* HfZrTi10 in P-6m2: DFT (r2SCAN) magnetization M 0.00 μB/atom